When a 2D slab of InSe (uniaxial strain of +4% parallel to the shortest primitive vector) is calculated with PBE, the electron affinity (EA) is 4.0 eV.
When Ta2N (R-3m, no. 166) is calculated with WC, the average DOS within approximately ±0.2 eV of the Fermi level is 0.585 states/eV per atom and the Fermi-surface average of v_F is 4.328 10⁵ m/s.
When ScGaAl2P4 (P4/mmm, no. 123) (biaxially strained by +2% in the (001) plane) is calculated with MS2, the average DOS within approximately ±0.2 eV of the Fermi level is 0.264 states/eV per atom.
We ran r²SCAN on SiGe7 (P-43m, no. 215) (biaxially strained by +1% in the (110) plane) and found that its atomic volume is 23 Å³ per atom.
We ran GW (G0W0 from PBE) on hexagonal Li3P (P63/mmc, no. 194) and found that its calculated minimum direct band gap is 2.972 eV.
We ran PET-OMat-S (machine-learned potential) on IrCoGeSi (P21, no. 4) (uniaxial strain ∥ [100]: +0.75%) and found that its atomic volume is 13 Å³ per atom.
We ran PBEsol on GeSiN2O (Cm, no. 8) and found that its atomic volume is 13 Å³ per atom.
We ran GFN1-xTB (tight binding) on Bi3SbTe6 (R3m, no. 160) (biaxially strained by -2% in the (0001) plane) and found that its strain energy is 4.488 meV atom⁻¹ and its direction-averaged in-plane stress σ_ip (positive for tension) is -1.207 GPa.